DFT results

Sn₃Ge₅ (P4̄m2), point defect Al_Ge (next to 2 Ge and 2 Sn), on 1 of 20 sublattice sites by r2SCAN → lattice constant a 4.246 Å, unit cell dimension c 12.12 Å, ⟨d⟩ from the doped site to its 4 NNs 2.584 Å, volume change per atom 0.137 %
Cr₃Si₄ (I4/mmm) by r2SCAN → lattice constant a 3.024 Å, unit cell dimension c 17.74 Å
rhombohedral Ba₂BiTaO₆, point defect Ag_Bi, on 1 of 4 sublattice sites by r2SCAN → lattice constant a 6.031 Å, unit cell dimension c 14.66 Å, ⟨d⟩ from the doped site to its 6 NNs 2.290 Å, volume change per atom -2.409 %
yttrium disulfide (YS₂) (C2/m), point defect Hf_Y, on 1 of 8 sublattice sites by r2SCAN → lattice constant a 8.884 Å, unit-cell parameter b 4.182 Å, unit cell dimension c 7.280 Å, ⟨d⟩ from the doped site to its 7 NNs 2.652 Å, volume change per atom -2.463 %